Crystal, Case, Functional, Wiberg bond order between the central Si and the leaving Ge, IAO-derived charge of the silicon center [e], Intrinsic atomic orbital (IAO) charge of the departing germanium [e]
"the first intermediate in the aqueous cleavage of the Si-Ge bond of Si(OH)2-Ge on an edge of a ten-atom cage cut from silicon and capped with H, as on a (100) face, with Si elsewhere (a cluster model of SiGe) by OH⁻", "3 further explicit waters, etchant at 1 mol/L, associative path; at this point: adduct", ωB97M-V/SMD//B3LYP-D4, 0.61, 1.31, -0.27
second activated complex formed as F⁻ breaks the Si–Ge bond of Si(GeH3)(OH)2-GeH3 (a cluster mimicking SiGe) in aqueous solution, "no further explicit waters, etchant at 1 mol/L, associative path; at this point: Si-Ge breaks", ωB97M-V/SMD//B3LYP-D4, 0.35, 1.50, -0.28